Simulation summary

Compound	Space group	Case	Method	Theoretical least direct gap [eV]	lab value
In2BP3O12	P63/m, hexagonal	-	r²SCANh	5.89	-
indium monoiodide	Cmcm, orthorhombic	on the r2SCAN+rVV10 structure	HSE06 with spin-orbit coupling	1.53	-
bismuthyl iodate	Pca21, orthorhombic	-	optB88-vdW	2.53	-
scheelite lithium yttrium tetrafluoride	-	on the r2SCAN structure	r²SCAN0	11.58	band gap = 10.48 eV
Sr2Bi2O5	Pnma, orthorhombic	on the r2SCAN structure	PBE0	3.96	-
Cs2CdSn3Se8	P212121, orthorhombic	-	vdW-DF-cx	0.97	band gap = 2.16 eV (orthorhombic)
zincblende magnesium monosulfide	-	-	B3LYP	4.87	-
Cs2HgSn3Se8	P212121, orthorhombic	-	hybrid DFT (HSE06)	2.19	band gap = 1.96 eV (orthorhombic)